When a (100)-oriented surface of PdPtGe [I-4m2] (thickness t = 9.9 Å) is calculated with LDA, the work function is 5.06 eV.
When a (001)-oriented surface of Ta4NbGe3 [I4/mcm] (thickness t = 11.4 Å) is calculated with PBEsol, the work function is 4.28 eV.
When a (110)-oriented surface of Y8FeGa2 [C2/m] (thickness t = 9.5 Å) is calculated with r2SCAN, the work function is 3.13 eV.
We ran HSE06 on a (010)-oriented surface of Ba2CuZn [Amm2] (thickness t = 14.0 Å) and found that its work function is 2.54 eV.
We ran vdW-DF3-opt2 on the (11-20) surface of SrMgGa4 [P-6m2] (4.4 Å film) and found that its work function is 3.87 eV.
We ran PBEsol on a (001)-oriented surface of Ti5Co6Ni [Immm] (thickness t = 11.8 Å) and found that its work function is 4.48 eV.
We ran PBEsol on the (0001) surface of V4Mo3 [R-3m] (18.6 Å film) and found that its work function is 3.90 eV.
We ran HSE06 on a (010)-oriented surface of Ca3Pd2Au [Cmmm] (thickness t = 14.8 Å) and found that its work function is 2.72 eV.